First-principles data

Q: What does PBEsol give for ScZrN₂ [P4/mmm]?
A: The minimum eigenvalue of the electron-phonon resistivity tensor ρe-ph at 300 K is 9.32 uOhm cm, the electrical resistivity anisotropy ratio (max/min) is 1.07, the ρph(77 K) from Ziman's resistivity formula is 0.47 uOhm cm, the relative temperature coefficient of the electron-phonon resistivity, d(ln ρ)/dT, at 300 K is 0.49 % per K, the Drude relaxation time at 300 K is 11.2 fs and the DFT-PBEsol intraband plasma frequency is 6.68 eV.

Q: What does PBEsol give for LiLaPbSi [Cmcm]?
A: The minimum eigenvalue of the electron-phonon resistivity tensor ρe-ph at 300 K is 15.84 uOhm cm, the electrical resistivity anisotropy ratio (max/min) is 7.38, the ρph(77 K) from Ziman's resistivity formula is 4.47 uOhm cm, the relative temperature coefficient of the electron-phonon resistivity, d(ln ρ)/dT, at 300 K is 0.36 % per K, the Drude relaxation time at 300 K is 19.1 fs and the DFT-PBEsol intraband plasma frequency is 3.20 eV.

Task: estimate the PBEsol result for ZrZnIn2 [P4/mmm].
Answer: minimum eigenvalue of the electron-phonon resistivity tensor ρe-ph at 300 K 8.31 uOhm cm, electrical resistivity anisotropy ratio (max/min) 1.03, ρph(77 K) from Ziman's resistivity formula 1.41 uOhm cm, relative temperature coefficient of the electron-phonon resistivity, d(ln ρ)/dT, at 300 K 0.356 % per K, Drude relaxation time at 300 K 20.9 fs and DFT-PBEsol intraband plasma frequency 5.27 eV

Q: What does r2SCAN give for SrPt3Be2 [P6/mmm]?
A: The minimum eigenvalue of the electron-phonon resistivity tensor ρe-ph at 300 K is 4.16 uOhm cm, the electrical resistivity anisotropy ratio (max/min) is 4.29, the r2SCAN electron-phonon resistivity at 77 K in the Ziman approximation is 1.44 uOhm cm, the phonon-limited (1/ρ)(dρ/dT) at T = 300 K from r2SCAN is 0.38 % per K, the τ_Drude (300 K, r2SCAN) is 16.3 fs and the r2SCAN plasma frequency is 5.94 eV.